Computed values

compound	symmetry	system	theory	remark	result	expt.
InAl2P3 (indium aluminum phosphide)	P3m1, #156	-	PET-OMAD-S+D3(BJ) (machine-learned potential)	-	average volume per atom 21.4 A^3/atom	-
SnSi3 (tin silicide)	P3m1, #156	-	PBE	-	calculated electronic band gap 0.00 eV	-
PtNi2 intermetallic	Immm, #71	-	PBE	-	formation enthalpy -0.07 eV/atom	-
Mg2HgZn2Te5 (magnesium mercury zinc telluride)	R3m, #160	(11-20) surface plane, slab thickness = 4.5 Å	RPBE	-	electron affinity χ 2.99 eV	-
SrGa2Al2	C2/m	(010) surface, 6.6 Å film	PBEsol	-	work function Φ 3.93 eV	-
Fe2Co	Fmmm	(010) surface, 4.0 Å film	PBEsol	-	calculated electronic band gap 0.00 eV	-
C7Si	P3m1, #156	(11-20) surface plane, slab thickness = 4.0 Å	non-SCC DFTB+LJ (tight binding)	-	surface energy γ 2.31 J m-2	-
Zn2SeO	Cmmm, #65	-	RPBE	doubtful: it includes the strain energy of another functional's geometry	formation enthalpy -0.89 eV/atom	-
bcc Fe	Im-3m	(111) surface, 6.5 Å film	PBE	-	surface energy γ 2.76 J m-2	Fe (Im-3m): mean surface energy = 1.95 J/m² (in ultra high vacuum or helium)
Ni2SiGe	Pmc21	(010) surface, 17.0 Å film	PBEsol	-	average nearest-neighbor distance 2.284 Å; height difference between the highest and lowest nuclei in the film 15.56 Å; shortest interatomic distance 2.212 Å	-
NiIn4	Ccce	(110) surface, 10.9 Å film	PBEsol	-	surface energy γ 0.77 J m-2	-
Yb4SO3	Pm-3m, #221	-	PBEsol	doubtful: it includes the strain energy of another functional's geometry	ΔE_mix vs. Fm-3m YbO and Fm-3m YbS 183.3 meV/atom	-